First-principles data

Compound & Space group & Case & Functional & Remark & Work function φ [eV] \\
\hline
Hf2C & R-3m & (10-11) surface, 11.1 Å film & GGA-PBEsol & - & 3.4 \\
Mg$_{2}$Zn$_{3}$Al$_{2}$ intermetallic & C2/m & (110)-oriented surface, film thickness 11.1 Å & GGA-PBEsol & - & 3.7 \\
platinum nickel silicide (PtNi$_{3}$Si$_{4}$) & P2$_{1}$/m & (001)-oriented surface, film thickness 11.3 Å & GGA-PBEsol & - & 4.6 \\
Pt$_{7}$Ni$_{2}$ intermetallic & - & (11$\bar{2}$0)-oriented slab, ≈7-Å-thick layer, film plane {211} in the underlying cubic frame, outermost Pt exchanged for Pd & HSEsol & doubtful & 4.9 \\
Ru$_{2}$Al$_{3}$ intermetallic & I4/mmm & (110)-oriented surface, film thickness 6.5 Å & r2SCAN+rVV10 & - & 4.7 \\
MoRu2 & C2/m & (110) surface, 10.5 Å film & r2SCAN+SOC & - & 4.1 \\
WSSe & - & antimony-on-tungsten substitution (next to 4 S and 2 Se) in a sheet, dopant: Sb, 8.33% & vdW-DF-cx & - & 5.3 \\
NbMo$_{2}$ intermetallic & I4/mmm & (110)-oriented surface, film thickness 6.7 Å & BLYP & - & 3.8 \\
Pt2AuAg8 & C2/m & (001) surface, 18.3 Å film & rMS-RPBEl & - & 4.3 \\
Hf$_{2}$CoNi$_{6}$ intermetallic & C2/m & (001)-oriented surface, film thickness 17.8 Å & r2SCAN+rVV10 & - & 5.0 \\
Ru3Ir & Imm2 & (100) surface, 8.1 Å film & r²SCAN & - & 4.6 \\
LaPd$_{2}$Sn$_{2}$ intermetallic & C2/m & (010)-oriented surface, film thickness 3.4 Å & r²SCAN & - & 4.0 \\